YPtZnAl2 in I4mm was studied in LDA, where its calculated bandgap energy equals 0.00 eV. Within vdW-DF, La4HfZrRu2As4O4 in I-42m is found to have a calculated bandgap energy of 0.00 eV. Within HSE06, the (11-20) surface of YAlCO in R-3m (5.2 Å film) is found to have a calculated bandgap energy of 1.00 eV. the (10-10) CePtIn surface in P-62m (13.0 Å film) was studied in PBEsol, where its calculated bandgap energy equals 0.00 eV. Measurements on bulk CePtIn (P-62m) find a band gap of 0 eV (a metal, no gap). Within HSE06, the (100) Y3Co surface in Pnma (6.9 Å film) is found to have a calculated bandgap energy of 0.00 eV. In the lab, bulk Y3Co (Pnma) shows a band gap of 0 eV (a metal, no gap). Ca2Sn2Se3S in I4/mmm was studied in PBEsol, where its calculated bandgap energy equals 0.00 eV. ScZrGe in P4/nmm was studied in HISS, where its calculated bandgap energy equals 0.00 eV. Nb2CoIr5 in I4/mmm was studied in r2SCAN+rVV10, where its calculated bandgap energy equals 0.00 eV. Within r2SCAN+rVV10, HfCrSi in Pnma is found to have a calculated bandgap energy of 0.00 eV. Within HSE06, the (100) surface of Pb3Sn2S4Se in I4mm (4.2 Å film) is found to have a calculated bandgap energy of 2.11 eV. Within HSE06, the (110) VAgAl2 surface in P4/mmm (3.9 Å film) is found to have a calculated bandgap energy of 0.00 eV. Within HSE06, Hf4NO in P21/c is found to have a calculated bandgap energy of 0.00 eV.